First-principles data

crystal; case; theory; N(E) within ~0.2 eV of E_F [states/eV per atom]
TaS2 (tantalum(IV) sulfide); two-dimensional crystal; optB86b-vdW; 0.752